First-principles data

Within GFN1-xTB (tight binding), rhombohedral WS₂ ([11̄00] axis strained uniaxially by +1%) (remark: doubtful: it relaxed to a cell whose proportions differ from the given one's by over 8%) is found to have an energy relative to the unstrained cell of 1.023 meV/atom and a uniaxial stress, positive in tension of 1.914 GPa.
Within rigid-ion Morse (force field), ordered Ba₁.₅Sr₀.₅GeO₄ (space group Amm2) (+1.5% shear deformation between [100] and [010]) is found to have an energy relative to the unstrained cell of 0.353 meV/atom and a shear stress of 0.532 GPa.
LiYbAg2Sb2 (space group P-3m1) (-1.5% biaxial strain in the (0001) plane) was studied in r2SCAN meta-GGA (remark: doubtful), where its energy relative to the unstrained cell equals 3.731 meV/atom.
Within r2SCAN meta-GGA, InGa₅AsSb₅ (space group P3m1) ([0001] axis strained uniaxially by +2.4%) is found to have an energy relative to the unstrained cell of 5.174 meV/atom and a uniaxial stress, positive in tension of 2.417 GPa.
Within MACE-MPA-0 (machine-learned potential), ordered Hf₀.₂₅Zr₀.₇₅O₂ (space group P1) (+0.75% (001) biaxial strain) is found to have an energy relative to the unstrained cell of 1.749 meV/atom and a mean in-plane stress, positive in tension of 3.192 GPa.
Within MS2, SrGaSiH (space group P3m1) (+1.2% (101̄0) biaxial strain) is found to have an energy relative to the unstrained cell of 1.669 meV/atom and a mean in-plane stress, positive in tension of 1.329 GPa.
V2NiRh (space group Cmcm) (+1% uniaxial strain along [100]) was studied in MACE-MPA-0 (machine-learned potential), where its energy relative to the unstrained cell equals 0.154 meV/atom and its uniaxial stress, positive in tension equals 0.361 GPa.
Within PET-OMat-S+D3(BJ) (machine-learned potential), LiAg₂TaSe₄ (space group I4̄) ([100] axis strained uniaxially by -1.5%) is found to have an energy relative to the unstrained cell of 0.322 meV/atom and a uniaxial stress, positive in tension of -0.290 GPa.